KIO2F2 in P21 was studied in r²SCAN+rVV10, where its lowest optical phonon frequency at Γ equals 25 cm-1, its maximum phonon frequency ω_max at Γ (with NAC) equals 848 cm-1 and its average frequency ω_avg of the polar lattice vibrations equals 43 cm-1.

CaY3Si in Pm-3m was studied in DFT (PBE), where its lowest optical phonon frequency at Γ equals 60 cm-1 and its ω_max(Γ) without LO-TO splitting equals 306 cm-1.

Within r²SCAN+rVV10, NaBaP in P-62m is found to have a lowest optical phonon frequency at Γ of 70 cm-1 and a maximum phonon frequency ω_max at Γ (with NAC) of 263 cm-1.

CuAuH2S2 in P2/c was studied in r²SCAN+D4, where its lowest optical phonon frequency at Γ equals 23 cm-1 and its maximum phonon frequency ω_max at Γ (with NAC) equals 2497 cm-1.